the reaction Ti(N(CH3)2)4* → Ti(N(CH3)2)3* + N(CH3)2* on Al-terminated Al3Ti(110) was studied in RPBE//rev-vdW-DF2 (remark: the barrier may be too low, as DFT didn't follow the whole path), where its transition-state level on the energy profile, with the gas-phase reactant as zero equals 1.11 eV.

Within HSE06 hybrid DFT, interstitial C in ordered InAs0.25P0.75 [P-43m, No. 215] (alloy with an ordered atomic arrangement) is found to have a shortest C–P bond length, q = +2 of 1.59 Å, a shortest C–P bond length, q = +1 of 1.64 Å and a shortest C–P bond length, q = 0 of 1.69 Å.

An unsupported Ø 0.46 nm nanowire with [110] axial orientation, made of aluminum [Fm-3m, No. 225] (3 atoms/cell) was studied in r2SCAN meta-GGA, where its DOS at EF equals 0.775 states/(eV atom).

Within scalar-relativistic r2SCAN, a free pair of neutral platinum and bismuth atoms (putative electronic ground state) is found to have a HOMO energy at 1 Å of -5.50 eV, a HOMO energy at 1.1 Å of -5.41 eV, a HOMO energy at 1.2 Å of -4.87 eV, a HOMO energy at 1.3 Å of -4.85 eV, a HOMO energy at 1.4 Å of -5.04 eV and a HOMO energy at 1.5 Å of -4.62 eV.

the gas-phase protolysis MoO2Cl2 + HN(CH3)2 → MoO2(N(CH3)2)Cl + HCl was studied in ωB97X-D3(BJ), where its Mo-N distance (new bond, first product) equals 1.89 Å, its Mayer bond index for the Mo-N bond formed in the first product equals 1.05, its q_Mo (Hirshfeld, product 1) equals 0.88 e, its H–Cl internuclear separation for the new bond in the second-listed product equals 1.28 Å and its Mayer bond index for the H-Cl bond formed in the second product equals 0.99.

Within r2SCAN+rVV10 on r2SCAN geometries, an extra Na atom in porous organosilicate glass (SiCOH) with two methyl groups to three Si (charge 0, mean over cells) (remark: not checked against measurements; the glass is a bond-switching model) is found to have a barrier for 10 Å migration out of its deepest site of 0.26 eV.

Within PW6B95-D3(BJ)//ωB97X-D3(BJ), the gas-phase protolysis SiH3N(CH3)2 + N2H4 → SiH3NHNH2 + HN(CH3)2 (remark: the same calculation in ωB97M-V missed its lab check on activation energies) is found to have an enthalpy of activation at 298 K (singlet pathway, from separated reactants) of 94.9 kJ/mol.

Within r2SCAN meta-GGA, C migration by the interstitial mechanism in Pd [Fm-3m] (at the highest saddle for diffusion in three dimensions, C next to 4 Pd) (remark: run without spin, though r2SCAN would give the crystal moments) is found to have a closest C-Pd contact of 1.86 Å, a distance from C to the nearest ideal Pd lattice site of 1.61 Å and a C hop length of 1.69 Å.